First-principles data

a single Pt adatom at a close-packed step of Cu(100) was studied in transition-state theory on RPBE with r2SCAN+rVV10's prefactor (remark: the same calculation in r2SCAN+rVV10 missed its lab check on barriers; the prefactor is assumed, and may be tenfold off), where its step-down rate per path via exchange with a step-edge atom at 25 °C equals 940 s⁻¹, its step-down rate per path via exchange with a step-edge atom at 100 °C equals 74000 s⁻¹, its step-down rate per path via exchange with a step-edge atom at 250 °C equals 1.1e+07 s⁻¹ and its step-down rate per path via exchange with a step-edge atom at 400 °C equals 1.7e+08 s⁻¹.

a single Rh adatom at a close-packed step of Mo(110) was studied in transition-state theory on r2SCAN+rVV10 (remark: this method missed its lab check on barriers; the slab's magnetism may be an artefact; the prefactor is assumed, and may be tenfold off), where its step-down rate per path via exchange with a step-edge atom at 25 °C equals 7.3e-06 s⁻¹, its step-down rate per path via exchange with a step-edge atom at 100 °C equals 0.023 s⁻¹, its step-down rate per path via exchange with a step-edge atom at 250 °C equals 220 s⁻¹ and its step-down rate per path via exchange with a step-edge atom at 400 °C equals 35000 s⁻¹.

a single Cu adatom at an A step (with a square microfacet) of Rh(111) was studied in transition-state theory on RPBE with PBEsol's prefactor (remark: the same calculation in r2SCAN+rVV10 missed its lab check on barriers; the prefactor is assumed, and may be tenfold off), where its step-down rate per path via exchange with a step-edge atom at 25 °C equals 0.11 s⁻¹, its step-down rate per path via exchange with a step-edge atom at 100 °C equals 49 s⁻¹, its step-down rate per path via exchange with a step-edge atom at 250 °C equals 54000 s⁻¹ and its step-down rate per path via exchange with a step-edge atom at 400 °C equals 2.6e+06 s⁻¹.

a single Rh adatom at a B step (with a triangular microfacet) of Ru(0001) was studied in transition-state theory on RPBE with PBEsol's prefactor (remark: the same calculation in r2SCAN+rVV10 missed its lab check on barriers; the prefactor is assumed, and may be tenfold off), where its step-down rate per path via exchange with a step-edge atom at 25 °C equals 1.2 s⁻¹, its step-down rate per path via exchange with a step-edge atom at 100 °C equals 380 s⁻¹, its step-down rate per path via exchange with a step-edge atom at 250 °C equals 270000 s⁻¹ and its step-down rate per path via exchange with a step-edge atom at 400 °C equals 1e+07 s⁻¹.